1. amorphous InGaO_x (In/Ga = 1/2), O atom (bonded to 2 In and 2 Ga; 3.08 Å from the defect) at interstitial H (charge +1; as a hydroxyl; nearest metals Ga at 2.4 Å, In at 2.6 Å, In at 2.7 Å, In at 2.9 Å and Ga at 3.1 Å): HSE06 on r²SCAN geometries (remark: such values missed their lab check; a learned potential made the glass) C_Q (e²qQ/h) of ¹⁷O -3.48 MHz
2. amorphous InGaO_x (In/Ga = 1/5), O atom (bonded to 1 In and 2 Ga; 1.87 Å from the defect) at interstitial H (charge -1; as a hydroxyl; nearest metals Ga at 2.3 Å, Ga at 2.6 Å, In at 2.7 Å, Ga at 2.8 Å and Ga at 3.1 Å): HSE06 on r²SCAN geometries (remark: such values missed their lab check; a learned potential made the glass; metals trap two of the electrons, and in HSE06 such forms are almost never as stable as charge +1) C_Q (e²qQ/h) of ¹⁷O 3.80 MHz
3. amorphous InZnO_x (In/Zn = 1/3), O atom (bonded to 1 In and 3 Zn; 2.98 Å from the defect) at an O vacancy (charge 0; the missing O was bonded to 2 In and 2 Zn; nearest metals Zn at 1.8 Å, In at 2.2 Å, In at 2.2 Å, Zn at 2.4 Å and Zn at 3.1 Å): HSE06 on r²SCAN geometries (remark: such values missed their lab check; a learned potential made the glass; it may ionize in a larger cell) C_Q (e²qQ/h) of ¹⁷O -2.55 MHz
4. amorphous GaZnO_x (Ga/Zn = 2/1), O atom (bonded to 2 Ga and 1 Zn; 3.83 Å from the defect) at an O vacancy holding one H (charge +1; as H on metal; the missing O was bonded to 3 Ga; nearest metals Ga at 1.8 Å, Ga at 1.9 Å, Ga at 2.8 Å, Ga at 3.5 Å and Ga at 3.7 Å): LAK on r²SCAN geometries (remark: such values missed their lab check; a learned potential made the glass; includes a lasting rearrangement of the glass) C_Q (e²qQ/h) of ¹⁷O 4.94 MHz
5. a-InGaZnO (In:Ga:Zn = 3:1:1), O atom (bonded to 2 In and 1 Ga; 1.75 Å from the defect) at interstitial H (charge +1; as a hydroxyl; nearest metals In at 2.6 Å, Ga at 2.7 Å, In at 2.7 Å, In at 2.9 Å and In at 3.0 Å): HSE06 on r²SCAN geometries (remark: such values missed their lab check; a learned potential made the glass) C_Q (e²qQ/h) of ¹⁷O 2.49 MHz
6. amorphous InZnO_x (In/Zn = 2/1), O atom (bonded to 4 In; 2.85 Å from the defect) at an O vacancy holding two H (charge 0; as two H on metals; the missing O was bonded to 3 In and 1 Zn; nearest metals In at 2.0 Å, In at 2.1 Å, In at 2.4 Å, Zn at 2.7 Å and In at 3.3 Å): DFT-r2SCAN (remark: such values missed their lab check; a learned potential made the glass) C_Q (e²qQ/h) of ¹⁷O 3.57 MHz, quadrupole asymmetry parameter η 0.44
7. amorphous GaZnO_x (Ga/Zn = 5/1), O atom (bonded to 2 Ga and 2 Zn; 3.12 Å from the defect) at interstitial H (charge -1; as a hydroxyl; nearest metals Ga at 2.4 Å, Ga at 2.6 Å, Zn at 2.7 Å, Ga at 3.0 Å and Ga at 3.2 Å): HSE06 on r²SCAN geometries (remark: such values missed their lab check; a learned potential made the glass; metals trap two of the electrons; includes a lasting rearrangement of the glass) C_Q (e²qQ/h) of ¹⁷O -3.38 MHz
8. a-InGaZnO (In:Ga:Zn = 2:3:1), O atom (neighbours Zn at 1.95 Å (which has 5 O), In at 2.10 Å (6 O), In at 2.22 Å (5 O), In at 2.35 Å (6 O); 2.48 Å from the defect) at interstitial H (charge -1; as H on metal; nearest metals In at 1.9 Å, In at 2.0 Å, Ga at 3.0 Å, Ga at 3.2 Å and In at 3.4 Å): DFT-r2SCAN (remark: such values missed their lab check; a learned potential made the glass; the structure isn't a minimum in HSE06; usually not the lowest form at this charge) C_Q (e²qQ/h) of ¹⁷O -1.42 MHz, quadrupole asymmetry parameter η 0.21